Simulation summary

PBEsol gives cubic SrCaPtAu (F$\bar{4}$3m, No. 216) a lowest zone-center optical phonon frequency (negative if imaginary) of 50.50 cm-1, a dimensionless electron–phonon coupling λ$_{el}$-ph of 0.349 and an electron mean free path at room temperature of 9.842 nm.
WC predicts that W2N (R-3m) (at 8 GPa) has a lowest zone-center optical phonon frequency (negative if imaginary) of 102.5 cm-1.
PBEsol gives monoclinic Cs$_2$Na$_3$LiF$_6$ (C2, No. 5) a lowest zone-center optical phonon frequency (negative if imaginary) of 27.50 cm-1, an average high-frequency dielectric constant of 2.218 and a direction-averaged n(0) of 1.489.
vdW-DF predicts that tetragonal RhAu (I4$_1$/amd, No. 141) has a lowest zone-center optical phonon frequency (negative if imaginary) of 107.7 cm-1.
r2SCAN gives monoclinic LiLa$_2$TaO$_6$ (P2$_1$/c, No. 14) a lowest zone-center optical phonon frequency (negative if imaginary) of 64.30 cm-1, an average high-frequency dielectric constant of 4.415 and a direction-averaged n(0) of 2.101.
r2SCAN gives trigonal CaLaPt$_2$Zn$_2$ (P$\bar{3}$m1, No. 164) a lowest zone-center optical phonon frequency (negative if imaginary) of 59.52 cm-1.
PET-OMat-S (machine-learned potential) predicts that tetragonal Ta$_3$HfW$_2$ (P4/mmm, No. 123) has a lowest zone-center optical phonon frequency (negative if imaginary) of 54.34 cm-1.
LDA gives cubic Ra$_2$ZnSO$_6$ (Fm$\bar{3}$m, No. 225) a lowest zone-center optical phonon frequency (negative if imaginary) of -113.2 cm-1.
PBEsol predicts that Na2SiS3 (Cmc21) (on the lattice of Ag2SiS3) has a lowest zone-center optical phonon frequency (negative if imaginary) of -53.76 cm-1, an average high-frequency dielectric constant of 4.088 and a direction-averaged n(0) of 2.022.
PBEsol predicts that Au3In2Sn (R32) has a lowest zone-center optical phonon frequency (negative if imaginary) of 32.37 cm-1.
PBEsol gives trigonal Zn$_2$SeTe (P3m1, No. 156) (pressurized to 0.5 GPa) a lowest zone-center optical phonon frequency (negative if imaginary) of 27.53 cm-1.
r2SCAN gives rhombohedral In$_2$Al$_3$N$_5$ (R$\bar{3}$m, No. 166) (pressurized to 5 GPa) a lowest zone-center optical phonon frequency (negative if imaginary) of 95.08 cm-1, a lattice thermal conductivity at room temperature, averaged over x, y and z of 14.84 W/m·K, a phonon thermal conductivity perpendicular to the c-axis at room temperature of 16.48 W/m·K, a lattice contribution to the c-axis thermal conductivity at room temperature of 11.54 W/m·K and an average lattice thermal conductivity of the isotopically pure crystal at room temperature of 14.86 W/m·K.
optPBE-vdW predicts that orthorhombic VPd (Pmma, No. 51) ([100] axis strained uniaxially by -0.75%) has a lowest zone-center optical phonon frequency (negative if imaginary) of 60.23 cm-1.
r2SCAN predicts that rhombohedral GaAlAs$_2$ (R3m, No. 160) has a lowest zone-center optical phonon frequency (negative if imaginary) of 56.39 cm-1.
rev-vdW-DF2 predicts that rhombohedral aluminum monoselenide (AlSe) (R3m, No. 160) has a lowest zone-center optical phonon frequency (negative if imaginary) of 62.39 cm-1, a lattice thermal conductivity at room temperature, averaged over x, y and z of 20.02 W/m·K, a phonon thermal conductivity perpendicular to the c-axis at room temperature of 29.10 W/m·K, a lattice contribution to the c-axis thermal conductivity at room temperature of 1.857 W/m·K and an average lattice thermal conductivity of the isotopically pure crystal at room temperature of 22.46 W/m·K.
r²SCAN+D3(BJ) predicts that trigonal TaWSe$_3$Te (P3m1, No. 156) (under +4.5% shear between [0001] and [1$\bar{1}$00]) has a lowest zone-center optical phonon frequency (negative if imaginary) of 15.97 cm-1.